Simulation summary

Sr₂ZnAsP (space group Cmc2₁, No. 36) / r2SCAN+rVV10 / field gradient Vzz (Zn) 3.94 ×10²¹ V/m² / field gradient's asymmetry (Zn) 0.42 / quadrupole coupling size (Zn) 11.6 MHz / highest NQR line (Zn) 3.37 MHz / field gradient Vzz (As) -11.1 ×10²¹ V/m² / field gradient's asymmetry (As) 0.65
C16H16ClNO3S (space group P21) / r2SCAN+rVV10 / quadrupole coupling size (S) 31.2 MHz / highest NQR line (S) 17.3 MHz / field gradient Vzz (Cl) 34.8 ×10²¹ V/m² / field gradient's asymmetry (Cl) 0.12 / quadrupole coupling size (Cl) 68.8 MHz / highest NQR line (Cl) 34.5 MHz
Ac₂TeSe₂ (space group P3̄m1, No. 164) / r2SCAN+rVV10 / calculated least direct gap with spin-orbit coupling 2.44 eV
BiP₅O₁₄ (space group Pnma, No. 62) / r²SCAN / energy above hull 0.0 meV/atom / cohesive energy 5.12 eV/atom / density 3.76 g/cm³ / formation energy with spin-orbit coupling -2.134 eV/atom
TiIr₂Ga₂ (space group Pmmn, No. 59) / r²SCAN / mean Bader basin volume (Ti) 9.5 Å³ / mean Bader basin volume (Ir) 21.8 Å³ / mean Bader basin volume (Ga) 13.5 Å³
Tl2Re3S6 (space group C2/c) / r²SCAN / distance to the next valence band 0.18 eV
TlPuBr5 (space group C2/c) / r2SCAN+U / field gradient Vzz (Tl) -3.96 ×10²¹ V/m² / field gradient's asymmetry (Tl) 0.13
Zr₂ON₂ (space group C2/m, No. 12) / r²SCAN / nearest neighbours (Zr–O) 2.08 Å / nearest neighbours (Zr–N) 2.09 Å
Ca₂Pd₉As₃ (space group C2/c, No. 15) / r²SCAN / volume 16.8 Å³ per atom
Mg₅Pd (space group Pmma, No. 51) / r²SCAN / unscreened plasma energy of free electrons 6.07 eV / least unscreened plasma energy over polarisations 5.82 eV / lowest plasmon 10.65 eV / plasmonic quality −ε1/ε2 at 633 nm 1.8 / sunlight absorbed by an opaque piece 17 % / daylight through a 10 nm film 27 %
SrLaFeO₄ (space group I4mm, No. 107) / r2SCAN+U / field gradient Vzz (Sr) -5.77 ×10²¹ V/m² / field gradient's asymmetry (Sr) 0.00 / quadrupole coupling size (Sr) 42.6 MHz / highest NQR line (Sr) 7.10 MHz / field gradient Vzz (La) -12.9 ×10²¹ V/m² / field gradient's asymmetry (La) 0.00
CaCoP (space group P4/nmm, No. 129) / r2SCAN+rVV10 / quadrupole coupling size (Co) 15.9 MHz / highest NQR line (Co) 3.41 MHz / field gradient Vzz (P) 1.20 ×10²¹ V/m² / field gradient's asymmetry (P) 0.00